Simulation summary

compound & case & method & remark & lower limit of log10 r_uptake(Ru(0001)) − log10 r_uptake(SiO₂) at 150 °C & lower limit of log10 r_uptake(Ru(0001)) − log10 r_uptake(SiO₂) at 250 °C & lower limit of log10 r_uptake(Ru(0001)) − log10 r_uptake(SiO₂) at 350 °C & upper bound for the uptake rate on Ru(0001) relative to that on SiO₂, as log10, at 150 °C & upper bound for the uptake rate on Ru(0001) relative to that on SiO₂, as log10, at 250 °C & upper bound for the uptake rate on Ru(0001) relative to that on SiO₂, as log10, at 350 °C \\
\hline
clean Ru(0001) vs. amorphous SiO₂ with 4.1 OH/nm² & initial uptake of RuO4 after the inhibitor 1,2,4-triazole (100 Pa; a full layer wherever it stays), precursor supplied at 10 Pa & transition-state theory on rev-vdW-DF2//r2SCAN+rVV10 (no better than guessing on published processes) & this method missed its lab check on sticking probabilities; first steps on ideal surfaces, not a film's selectivity; one patch of a glass that a learned potential made; the limits are for a further step that takes 1 s or no time; the slab has a lower form; this approach missed its lab check on selectivity; uptake on Ru(0001) may be too high & 12.2 & 10.7 & 9.6 & 24.7 & 23.1 & 21.9 \\